## monoclinic HfO2 (P21/c), N_i–Ta_Hf center, charge -3, spin 1/2, about C1 symmetry, nucleus: Ta with 6 O at 1.98 to 2.33 Å and 1 N at 2.10 Å, part of the defect and with the most spin
HSE results
spin density integrated over the atom's Voronoi cell: 0.660 electrons
s-orbital spin population in the atom's PAW sphere: 0.103 electrons
l = 1 component of the spin population in the atom's PAW sphere: 0.002 electrons
d-orbital spin population in the atom's PAW sphere: 0.639 electrons
f-orbital spin population in the atom's PAW sphere: 0.001 electrons

## 4H-SiC (P63mc), Si_C–Mg_Si center, 4H polytype, charge +1, spin 1/2, on the hexagonal site of Si and the quasi-cubic site of C, about Cs symmetry, nucleus: Si with 3 Si at 2.30 to 2.47 Å, 2 C at 2.31 to 2.33 Å and 1 Mg at 2.46 Å, part of the defect and with the most spin
DD-PBE0 on HSE06 geometries results
remark: this charge is never the stable one
spin density integrated over the atom's Voronoi cell: 0.180 electrons